crystal & case & functional & r(Ta–NH₃) [Å] & Ta–O_oxo distance [Å] & shortest Ta–O(hydroxo) bond distance [Å] & largest Ta–O(hydroxido) bond distance [Å] & Ta–OH₂ distance [Å] \\
\hline
uncharged aqueous species [TaO(NH3)(OH)3(H2O)] & singlet state, distorted octahedral geometry & B3LYP-D4/C-PCM with no outer waters & 2.320 & 1.770 & 1.978 & 1.994 & 2.418 \\